* a-Al2O3 slab with 7.2 surface OH per nm², reaction C6H13S* + H* → HexSH at a full inhibitor layer of hexanethiol (bound by HexSH + OH* → C6H13S* + H2O; 4.5 per nm²), 1.11 nm² cell: transition-state theory on HSE06-D3(BJ)//r2SCAN+rVV10 (remark: r2SCAN+rVV10 missed its lab check on layers' densities and losses; one patch of a glass that a learned potential made; the slab has a lower form) Arrhenius activation energy for the forward reaction (250 °C) 0.96 eV, log10[k₊ (s⁻¹)] for the forward reaction at 250 °C 4.1, log10 of the rate constant of the reverse reaction in s⁻¹ at 250 °C 5.9, Ea,des of the gaseous product at 250 °C (Arrhenius) 1.32 eV, log10 k in s⁻¹ for the product desorption step at 250 °C 6.6
* a-HfO2 slab with 6.7 surface OH per nm², reaction C6H13S* + H* → HexSH at a full inhibitor layer of hexanethiol (bound by HexSH + OH* → C6H13S* + H2O; 4.2 per nm²), 1.19 nm² cell: transition-state theory on optB88-vdW//r2SCAN+rVV10 (remark: r2SCAN+rVV10 missed its lab check on layers' densities and losses; one patch of a glass that a learned potential made) Arrhenius activation energy for the forward reaction (250 °C) 0.26 eV, log10[k₊ (s⁻¹)] for the forward reaction at 250 °C 10.4, log10 of the rate constant of the reverse reaction in s⁻¹ at 250 °C 10.9, Ea,des of the gaseous product at 250 °C (Arrhenius) 1.21 eV, log10 k in s⁻¹ for the product desorption step at 250 °C 7.1
* a-SiO2 slab with 4.1 surface OH per nm², reaction C6H15OSi* + H* → C6H16OSi at a full inhibitor layer of (tert-butyl)(dimethylamino)dimethylsilane (bound by SiMe2(tBu)(NMe2) + H* → SiC6H15* + C2H7N; 2.1 per nm²), 1.45 nm² cell: transition-state theory on rev-vdW-DF2//r2SCAN+rVV10 (remark: r2SCAN+rVV10 missed its lab check on layers' densities and losses; one patch of a glass that a learned potential made; the products lie above the transition state; the slab has a lower form) Arrhenius activation energy for the forward reaction (250 °C) 1.20 eV, log10[k₊ (s⁻¹)] for the forward reaction at 250 °C 1.4